Simulation summary

At the PBEsol on rescaled r²SCAN geometries level, a free-standing 1.94 nm diameter [110] nanowire of NiAl (Pm-3m) (102 atoms per repeat, as Al51Ni51) (remark: not checked against measurements) shows an excess energy over the bulk crystal (0 K) of 0.345 eV/atom and an excess energy per nominal surface area (0 K) of 2.29 J/m².